Calculated properties

When rock-salt europium(II) sulfide is calculated with r2SCAN, the spin moment at the Eu site is 6.73 μB.